{"compound": "gas-phase reaction Si(NHiPr)(OMe)3 → SiH(OMe)3 + HN=CMe2", "method": "transition-state theory on ωB97M(2)//PBE0-D3(BJ)", "remark": "not checked against measurements", "log10 of the high-pressure rate constant in s⁻¹ (200 °C)": -21.5, "log10 of the high-pressure rate constant in s⁻¹ (300 °C)": -15.5, "log10 of the high-pressure rate constant in s⁻¹ (400 °C)": -11.2}
{"compound": "gas-phase reaction PH2(OMe) → PH3 + HCHO", "method": "transition-state theory on r²SCAN-D4//PBE0-D3(BJ)", "remark": "not checked against measurements", "log10 of the high-pressure rate constant in s⁻¹ (200 °C)": -18.8, "log10 of the high-pressure rate constant in s⁻¹ (300 °C)": -13.2, "log10 of the high-pressure rate constant in s⁻¹ (400 °C)": -9.3}
{"compound": "gas-phase reaction Hf(NMe2)3(NiPr2) → Hf(NHiPr)(NMe2)3 + propene", "method": "transition-state theory on ωB97M-V//PBE0-D3(BJ)", "remark": "not checked against measurements", "log10 of the high-pressure rate constant in s⁻¹ (200 °C)": -18.5, "log10 of the high-pressure rate constant in s⁻¹ (300 °C)": -13.0, "log10 of the high-pressure rate constant in s⁻¹ (400 °C)": -9.1}
{"compound": "gas-phase reaction GaMe2(NEt2) → GaHMe2 + EtN=CHMe", "method": "transition-state theory on r²SCAN-D4//PBE0-D3(BJ)", "remark": "not checked against measurements", "log10 of the high-pressure rate constant in s⁻¹ (200 °C)": -1.7, "log10 of the high-pressure rate constant in s⁻¹ (300 °C)": 0.9, "log10 of the high-pressure rate constant in s⁻¹ (400 °C)": 2.8}
{"compound": "the gas-phase reaction GaH2Et → GaH + C2H6", "method": "transition-state theory on PBE0-D3(BJ)", "remark": "not checked against measurements", "log10 of the high-pressure rate constant in s⁻¹ (200 °C)": -11.5, "log10 of the high-pressure rate constant in s⁻¹ (300 °C)": -7.2, "log10 of the high-pressure rate constant in s⁻¹ (400 °C)": -4.2}
{"compound": "gas-phase reaction Hf(vinyl)Cl3 → HfHCl3 + C2H2", "method": "transition-state theory on ωB97M(2)//PBE0-D3(BJ)", "remark": "not checked against measurements; the saddle lies below the separated products", "log10 of the high-pressure rate constant in s⁻¹ (200 °C)": -6.2, "log10 of the high-pressure rate constant in s⁻¹ (300 °C)": -2.8, "log10 of the high-pressure rate constant in s⁻¹ (400 °C)": -0.4}
{"compound": "the gas-phase reaction TiCl3(NHMe) → TiHCl3 + HN=CH2", "method": "transition-state theory on ωB97M-V//PBE0-D3(BJ)", "remark": "not checked against measurements; the saddle lies below the separated products", "log10 of the high-pressure rate constant in s⁻¹ (200 °C)": -10.0, "log10 of the high-pressure rate constant in s⁻¹ (300 °C)": -6.0, "log10 of the high-pressure rate constant in s⁻¹ (400 °C)": -3.1}
{"compound": "the gas-phase reaction BH2(NEt2) → BH2(NHEt) + C2H4", "method": "transition-state theory on PBE0-D3(BJ)", "remark": "not checked against measurements", "log10 of the high-pressure rate constant in s⁻¹ (200 °C)": -25.1, "log10 of the high-pressure rate constant in s⁻¹ (300 °C)": -18.1, "log10 of the high-pressure rate constant in s⁻¹ (400 °C)": -13.3}
{"compound": "gas-phase reaction SiMe3(OMe) → SiHMe3 + HCHO", "method": "transition-state theory on ωB97M(2)//PBE0-D3(BJ)", "remark": "not checked against measurements", "log10 of the high-pressure rate constant in s⁻¹ (200 °C)": -22.5, "log10 of the high-pressure rate constant in s⁻¹ (300 °C)": -16.4, "log10 of the high-pressure rate constant in s⁻¹ (400 °C)": -12.0}
{"compound": "gas-phase reaction SiF3(OtBu) → SiF3(OH) + Me2C=CH2", "method": "transition-state theory on ωB97M(2)//PBE0-D3(BJ)", "remark": "not checked against measurements", "log10 of the high-pressure rate constant in s⁻¹ (200 °C)": -8.8, "log10 of the high-pressure rate constant in s⁻¹ (300 °C)": -4.7, "log10 of the high-pressure rate constant in s⁻¹ (400 °C)": -1.9}
{"compound": "gas-phase reaction Zr(NMe2)3(NEt2) → Zr(NHEt)(NMe2)3 + C2H4", "method": "transition-state theory on r²SCAN-D4//PBE0-D3(BJ)", "remark": "not checked against measurements", "log10 of the high-pressure rate constant in s⁻¹ (200 °C)": -15.9, "log10 of the high-pressure rate constant in s⁻¹ (300 °C)": -10.8, "log10 of the high-pressure rate constant in s⁻¹ (400 °C)": -7.2}
{"compound": "gas-phase reaction TeHMe → Te + CH4", "method": "transition-state theory on r²SCAN-D4//PBE0-D3(BJ)", "remark": "not checked against measurements; the products need a change of spin", "log10 of the high-pressure rate constant in s⁻¹ (200 °C)": -5.0, "log10 of the high-pressure rate constant in s⁻¹ (300 °C)": -1.8, "log10 of the high-pressure rate constant in s⁻¹ (400 °C)": 0.4}
{"compound": "the gas-phase reaction P(OEt)3 → PH(OEt)2 + MeCHO", "method": "transition-state theory on r²SCAN-D4//PBE0-D3(BJ)", "remark": "not checked against measurements", "log10 of the high-pressure rate constant in s⁻¹ (200 °C)": -13.5, "log10 of the high-pressure rate constant in s⁻¹ (300 °C)": -8.9, "log10 of the high-pressure rate constant in s⁻¹ (400 °C)": -5.6}
{"compound": "gas-phase reaction PH2I → PH + HI", "method": "transition-state theory on ωB97M(2)//PBE0-D3(BJ)", "remark": "not checked against measurements; the products need a change of spin", "log10 of the high-pressure rate constant in s⁻¹ (200 °C)": -16.1, "log10 of the high-pressure rate constant in s⁻¹ (300 °C)": -10.6, "log10 of the high-pressure rate constant in s⁻¹ (400 °C)": -6.7}
{"compound": "gas-phase reaction Hf(MeCp)(NMe2)3 → Hf(MeCp)H(NMe2)2 + MeN=CH2", "method": "transition-state theory on r²SCAN-D4//PBE0-D3(BJ)", "remark": "not checked against measurements", "log10 of the high-pressure rate constant in s⁻¹ (200 °C)": -9.5, "log10 of the high-pressure rate constant in s⁻¹ (300 °C)": -5.7, "log10 of the high-pressure rate constant in s⁻¹ (400 °C)": -2.9}
{"compound": "gas-phase reaction WHBr3 → WBr2 + HBr", "method": "transition-state theory on r²SCAN-D4//PBE0-D3(BJ)", "remark": "not checked against measurements; the products need a change of spin", "log10 of the high-pressure rate constant in s⁻¹ (200 °C)": -20.5, "log10 of the high-pressure rate constant in s⁻¹ (300 °C)": -14.4, "log10 of the high-pressure rate constant in s⁻¹ (400 °C)": -10.1}